Computed values

crystal, space group, method, bulk modulus B0 [GPa]
Cs2CaBrClI2, Immm, PBEsol, 15
Ag2HgSnS2Se2, Fmm2, LDA, 63
Pt2NiZn, Cmmm, HSE06, 215
Ca2SrWO6, C2/m, Hartree-Fock, 117
NbMnFe, Imma, PBEsol, 269
CoIr5Ni3, P31m, PET-OMat-S (machine-learned potential), 253
Sr3YO, Pm-3m, HSE06, 30
WVC2, Pmm2, HSE06, 359
TiMnIrSn, F-43m, LDA, 236
ZrNbC2, R3m, PBEsol, 258
TiAg2, P4/nmm, r²SCAN, 109
Ca3Pd2, Immm, PET-OMAD-S (machine-learned potential), 45